Calculated properties

With PBE0-D3(BJ) on r2SCAN+rVV10 geometries, we obtain for one H2 molecule in Al$_3$O$_3$N with an amorphous structure (min.-energy site, 1 cell, d(center–nearest atom) = 2.11 Å in pristine glass, min. contact d(H···Al) = 2.10 Å) (remark: not checked against measurements; a learned potential made the glass; for the intact gas, which may also react with the glass) a solution energy (from the free gas, negative if bound) of 0.25 eV.

With transition-state theory on r2SCAN+rVV10, we obtain for H2O adsorbed on a full inhibitor layer of bis(dimethylamino)dimethylsilane (bound by SiMe2(NMe2)2 + H* → SiC4H12N* + C2H7N; 0.7 per nm²) on SiOCH, modeled as methylated amorphous SiO$_2$ with 2.8 Si-CH$_3$ and 1.4 OH per nm² (1.45 nm² supercell) (remark: this method missed its lab check on layers' densities and losses; one patch of a glass that a learned potential made; the slab may have a lower form) a Arrhenius activation energy of molecular desorption (250 °C) of 0.22 eV, a log10 of the prefactor of molecular desorption in s⁻¹ (250 °C) of 14.5, a log10 of the rate constant of molecular desorption in s⁻¹ (150 °C) of 11.8, a log10 of the rate constant of molecular desorption in s⁻¹ (250 °C) of 12.4, a log10 of the rate constant of molecular desorption in s⁻¹ (350 °C) of 12.7 and a log10 of the rate constant of molecular desorption in s⁻¹ (450 °C) of 12.9.

Calculations on a Si dangling bond back-bonded to three C atoms near the SiO$_2$/4H-SiC(11-20) interface (0.8 Å into the 4H-SiC from interface 1, total charge 0, reaction: Si• + H2 → Si-H + H) with r2SCAN meta-GGA (remark: one path at one site in one model; the end is hardly a minimum; the same calculation in HSE06 missed its lab check) yield an energy of the final state relative to the neutral dangling bond alone and H2 in the gas of 0.71 eV.

Calculations on the gas-phase EI fragmentation SiF$_2$Cl$_2$ + e⁻ → [SiF$_2$Cl]⁺ + Cl + 2e⁻ with PBE0-D3(BJ)//ωB97X-D3(BJ) (remark: not checked against measurements) yield a thermochemical threshold energy at 0 K of 13.47 eV.

With r2SCAN meta-GGA, we obtain for an O vacancy with added S near the interface of amorphous Al2O3 on amorphous InGa3Zn2O8 (0.7 Å into the amorphous Al2O3 from interface 1) (remark: one site in one model; a lower structure may be missing; includes a wider rearrangement of the stack; an unsure charge correction; its depth differs with its charge; not checked against measurements) a passivation reaction energy (negative if exothermic) exchanging atoms with orthorhombic S8 (Fermi level at mid-gap of amorphous InGa3Zn2O8) of -0.11 eV and a passivation reaction energy (negative if exothermic) from H2S, releasing H2 (Fermi level at mid-gap of amorphous InGa3Zn2O8) of 0.17 eV.

Calculations on rock salt GaN with Zn on 33.3% of the cation sites and Ta on 16.7% of the cation sites (stress-free, one quasi-random Ga24Zn16Ta8N48 cell) with r2SCAN+rVV10 yield a mean Bader charge of Ga of 1.73 e, a mean Bader charge of Ta of 2.63 e, a mean Bader charge of Zn of 1.19 e and a mean Bader charge of N of -1.70 e.

With r2SCAN+rVV10//rev-vdW-DF2, we obtain for scission of surface-bound CHCO into surface-bound CH and CO on Mo(321) (remark: not checked against measurements) a reaction energy (each species adsorbed separately) of -0.03 eV.

Calculations on Li replacing Al in aluminum nitride (AlN) (lowest formation energy configuration for each q) with DD-r2SCAN (remark: not checked against measurements) yield a relaxation volume (charge 0) of 4.5 Å³, a slope of the formation energy with tensile biaxial strain in the (001) plane (charge 0) of -123 meV/%, a slope of the formation energy with tensile strain under uniaxial stress along [100] (charge 0, minimum over orientations) of -66 meV/% and a slope of the formation energy with tensile strain under uniaxial stress along [100] (charge 0, maximum over orientations) of -33 meV/%.